First-principles data

HfO2 (polar orthorhombic, No. 29) doped with Y and Nb on 6.25% and 6.25% of the cation sites respectively (epitaxial constraint: polar phase (001), biaxial strain +2%, orientation of lowest energy for this phase, 1 SQS, Hf28Y2Nb2O64) was studied in LDA (remark: not checked against measurements), where its energy relative to the polar Pca21 film equals -11.0 meV per formula unit.